Computed values

## HfSc3Y (P-1)
r2SCAN results
elastic constant (C44): 38.7 GPa
elastic constant (C55): 31.1 GPa
elastic constant (C66): 35.3 GPa
elastic constant (C14): 3.2 GPa
elastic constant (C15): 1.3 GPa
elastic constant (C16): -2.6 GPa

## rubidium strontium phosphate (Pnma)
r2SCAN results
electrons per atom (filled shells, Rb 4p): 6.0
band centre from the valence band top (filled shells, Rb 4p): -8.56 eV
electrons per atom (filled shells, P 3p): 1.1
band centre from the valence band top (filled shells, P 3p): -4.48 eV
electrons per atom (filled shells, O 2p): 5.1
band centre from the valence band top (filled shells, O 2p): -2.17 eV

## Cl6CoMg2 (P-31m)
r2SCAN+U+rVV10 results
quadrupole coupling size (Co): 88.8 MHz
highest NQR line (Co): 19.0 MHz
field gradient Vzz (Cl): 3.20 ×10²¹ V/m²
field gradient's asymmetry (Cl): 0.67
quadrupole coupling size (Cl): 6.32 MHz
highest NQR line (Cl): 3.39 MHz

## C14H12Cl2N2O2Os (C2/c)
r2SCAN+rVV10 results
electron effective mass: 2.40 electron masses

## Au6Cs3S5Tl (P31m)
HSE06 results
calculated least direct gap: 3.14 eV
calculated band gap with spin-orbit coupling: 2.91 eV
calculated least direct gap with spin-orbit coupling: 3.06 eV

## CV2Zn MAX phase
r2SCAN results
wavelength (dip in reflectance): 460 nm
reflectance (dip in reflectance): 47 %

## CuGaO2 (Pna21)
r2SCAN results
mean Bader basin volume (Cu): 13.3 Å³
mean Bader basin volume (Ga): 8.6 Å³
mean Bader basin volume (O): 12.9 Å³

## GaZn5 (P-62m)
r2SCAN results
resistivity times mean free path along worst axis: 12.0 ×10⁻¹⁶ Ω m²